the reaction of the F⁻ anion with the silicon nitride model compound Si(NH2)F2-N(SiH3)2 to break the Si–N bond under aqueous conditions (associative pathway, second alternative to the lowest one located, 3 additional explicit waters, etchant concentration 1 mol/L) was studied in r²SCAN-D4/SMD//B3LYP-D4 (remark: this method missed its lab check; ωB97M-V's Si-N barriers are far below those from measured etch rates), where its largest free energy barrier at 25 °C measured from the reactants or any preceding minimum equals 62.5 kJ mol⁻¹.

The point defect Ti_i in α-gallium mononitride (charge +4, atom: Ga with 4 N at 1.83 to 2.25 Å, 1 Ti at 2.58 Å and 1 Ga at 2.64 Å, 2.6 Å from the defect) was studied in PBEsol ΔSCF on r²SCAN geometries (remark: such values missed their lab check, which had only other elements), where its binding-energy shift of the Ga 2p photoemission peak from its position in the defect-free material equals 2.26 eV.

an adlayer of chd on Rh(100) (1.16 nm² cell, chd: 1,3-cyclohexadiene) was studied in rev-vdW-DF2 (remark: not checked against measurements; at best metastable in rev-vdW-DF2; a forced packing, past saturation), where its ΔE_ads per adsorbate (mean, 5.2 nm^-2, negative = exothermic) equals -0.29 eV.

Within r2SCAN, Mo substituting for Ru at the coincidence interface of RuAl(110) with Ta-terminated WC-type TaN(0001) (substituting on the most compressed Ru site, one solute atom per 1.51 nm², matched at 6:10 surface cells, rotated by 24.7°, TaN strained by 1.6% and -0.5%) (remark: not checked against measurements; an idealized interface, with no sites tried inside the TaN) is found to have an E_seg relative to a substitutional site in bulk RuAl (negative if bound) of 0.33 eV.

Within one-shot HSE06 on r²SCAN+rVV10 orbitals and geometries, a free-standing (011) film of 7 cation layers cut from non-polar orthorhombic (Pbcn) ZrO2 (indexed on a 5.0 × 5.6 × 5.2 Å cell, bare) (remark: not checked against measurements; the Pbcn crystal isn't quite a minimum; it may have no barrier to the lower form; only metastable; the k-mesh can miss a band edge) is found to have an electron affinity χ (two-surface average) of 1.38 eV.

Within PBEsol ΔSCF on r²SCAN geometries, the Zn_Al–Si_Al complex in wurtzite aluminium nitride (charge 0, atom: Zn with 4 N at 2.00 to 2.08 Å, part of the defect) (remark: such values missed their lab check, which had only other elements) is found to have a Zn 2p core-level shift with respect to Zn_Al in the -1 charge state of 0.60 eV.

Within rev-vdW-DF2, *CH3OH → *CH2OH + *H on (CH3)3CN*-precovered Mo(321), 3.0 (CH3)3CN* nm⁻² (1.67 nm² of surface per periodic cell) (remark: the layer has a lower arrangement that the search missed; the layer rearranges into a higher form than its reference, and a lower one may exist; the search may have missed a lower arrangement of the layer) is found to have a dTS(C-H), breaking bond of 1.50 Å, an imaginary frequency of the transition state (magnitude, rigid slab) of 1094 cm^-1, a q_ads(TS), net Bader charge of -0.42 e and a change in forward activation energy on including zero-point energy of -0.19 eV.

Within rev-vdW-DF2, monolayer ZrSSe on monolayer ZrSe2, Se-Zr-S from the bottom, in AbC BcA stacking (site order bottom to top, uppercase = anion, coherently strained layers) (remark: not checked against measurements) is found to have a VBM relative to the vacuum level above of -5.624 eV and a conduction band edge Ec relative to the vacuum level on the upper side of -5.391 eV.

Within PBEsol ΔSCF on r²SCAN+rVV10 geometries, a surface Ti atom (bonded to H and 5 N; level with the adsorbate-free surface's top heavy atom) beside the adsorbed product of the step H2O → OH* + H* (H2O dissociates at a bond to H) on bare TiN(100) (coverage 0.86 per nm²) (remark: its lab check passed, but had no case like this; its calibration, in a metal, may not carry over; the product may have lower forms) is found to have a binding energy of the Ti 2p3/2 photoemission line (zero at the Fermi level, calibrated using one measured line) of 454.86 eV.

gaseous SbEtCl2 (name: dichloro(ethyl)antimony) was studied in binary-encounter-Bethe (BEB) theory on G0W0 levels//ωB97X-D3(BJ) (remark: not checked against measurements), where its total electron ionization cross section at 70 eV equals 17.5 Å², its total electron ionization cross section at 100 eV equals 16.6 Å², its total electron ionization cross section at 200 eV equals 12.6 Å², its total electron ionization cross section at 500 eV equals 7.13 Å² and its total electron ionization cross section at 1000 eV equals 4.26 Å².

Within r²SCAN+rVV10, a perovskite BaZrO3 supercell of 8 formula units with 2 Ba replaced by Nd and another 1 Ba removed (most stable arrangement identified, unstressed, Pmm2 (No. 25)) (remark: not checked against measurements; 4f levels left out) is found to have a calculated band gap of 4.04 eV.

The band of the O-H stretch of weakly hydrogen-bonded OH bonded to Si (the lower in wavenumber of 2 such; 2 modes per cell) at the reacting site after the step O-H* + RuCpEt(CO)2 → O-Ru(C5H5)(CO)2* + C2H6 on α-cristobalite SiO2(101) with 4.9 single silanols per nm² (1.6 nm² cell) was studied in PBEsol (remark: such values missed their lab check in r2SCAN+rVV10; the product may have lower forms), where its harmonic band position averaged over modes with intensities as weights equals 3590 cm^-1.

Within PBEsol on r²SCAN+rVV10 geometries, an isolated slab with 8 metal-atom layers built from bulk ferroelectric Pca21 Hf0.5Zr0.5O2 in the (111) orientation (c-axis polarization, plane-by-plane Hf/Zr alternation, top and bottom each with 4 × (2 F in place of one O) per 45 Å² cell) (remark: not checked against measurements; includes the effect of the field from its faces' net charge) is found to have a surface excess energy per unit area, averaged over the top and bottom surfaces and referenced to the crystal and free HF and H2O at 0 K of -0.751 J/m² and an E_form referenced to monoclinic P21/c bulk and free molecular HF and H2O at 0 K of -77.7 meV per cation.

Within RPBE on rescaled r²SCAN geometries, one additional Ar atom incorporated in an amorphous Ta4N5 matrix (mean over sampled cells, zero-point vibrations neglected) (remark: not checked against measurements; a most stable site has a host atom moved to another place, and a lower one may have been missed; a cell of the glass isn't fully settled; a learned potential made the glass) is found to have a solution energy at the most stable site per atom, from Ar gas of 3.19 eV.

Within transition-state theory on r²SCAN+rVV10, the reaction Hf-O + H2 → Hf-H + H-O of one molecule with one Hf-O bond in HfAl2O5 (amorphous) (one reaction site selected for a low transition state, bond length 2.09 Å, 6 O on the attacked Hf, 2 Al and 1 Hf on the leaving O, angles to that bond at O of 99° and 111°) (remark: not checked against measurements; a learned potential made the glass; other bonds change too; may be several orders of magnitude too high; the search is unsure in glasses with a metal; rough, as the saddle's unstable mode wasn't resolved; the attacked bond doesn't fully break; no tunnelling or back reaction) is found to have a reaction rate per bond at 25 °C in equilibrium with a gas reservoir at 1 bar (log10 of the value in s⁻¹) of -18.4.

TiAl (titanium monoaluminide) (space group P4/mmm) (L10, [001] uniaxial tension superposed on 2 GPa hydrostatic tension, other stresses relaxed, stress and strain zeroed at the hydrostatic state) was studied in r2SCAN (remark: past the first instability in r2SCAN), where its transverse strain ε_[100] under an applied tensile strain of 20% equals -4.2 %, its transverse strain ε_[100] under an applied tensile strain of 22.5% equals -4.5 %, its transverse strain ε_[100] under an applied tensile strain of 25% equals -4.6 %, its transverse strain ε_[100] under an applied tensile strain of 27.5% equals -4.8 %, its transverse strain ε_[100] under an applied tensile strain of 30% equals -4.9 % and its transverse strain ε_[100] under an applied tensile strain of 32.5% equals -5.0 %.